Calculated properties

InGaAl2Se6 [Cm] | DFT-LDA | mean distance from the Se site to its first shell of neighbours: 2.452 Å
scandium titanium selenide Sc2Ti2Se7 [C2/m] | DFT (PBEsol) | mean distance from the Se site to its first shell of neighbours: 2.543 Å
hafnium zirconium titanium selenide HfZrTi2Se8 [Pm] | DFT (PBEsol) | mean distance from the Se site to its first shell of neighbours: 2.666 Å
hafnium tungsten selenide HfWSe4 [Pc] | DFT (PBE) | mean distance from the Se site to its first shell of neighbours: 2.680 Å
ordered Sn0.75Ge0.25Se [Cm] | rev-vdW-DF2 | mean distance from the Se site to its first shell of neighbours: 2.885 Å
BiSb3Se6 [Cm] | PBE+D3(BJ) | mean distance from the Se site to its first shell of neighbours: 2.909 Å
GeBiSbSe4 [Cm] | rev-vdW-DF2 | mean distance from the Se site to its first shell of neighbours: 2.937 Å
sodium zinc selenide Na2ZnSe2 [P21/c] | DFT (PBE) | mean distance from the Se site to its first shell of neighbours: 2.509 Å
BiSbSe3 [Cm] | PBE+D3(BJ) | mean distance from the Se site to its first shell of neighbours: 2.928 Å